Simulation summary

[HSE06 hybrid DFT] Pt2Se4Te4TiZr, free-standing 2D crystal (remark: doubtful: it includes the strain energy of another functional's geometry): mixing energy relative to isostructural TiPtSe2Te2 and ZrPtSe2Te2 sheets = 3.713 meV/atom